First-principles data

transition-state theory with Eckart tunneling on r2SCAN-D4//ωB97X-D3(BJ) run on the gas-phase protolysis NiCl2 + HBr → NiBrCl + HCl (remark: the same calculation in ωB97M-V missed its lab check on rates; overstated, as the saddle lies below the reactants) finished: log10 of the high-pressure-limit rate constant (cm³ molecule⁻¹ s⁻¹) at 100 °C = -9.5, log10 of the high-pressure-limit rate constant (cm³ molecule⁻¹ s⁻¹) at 200 °C = -9.5, log10 of the high-pressure-limit rate constant (cm³ molecule⁻¹ s⁻¹) at 300 °C = -9.5, log10 of the high-pressure-limit rate constant (cm³ molecule⁻¹ s⁻¹) at 400 °C = -9.5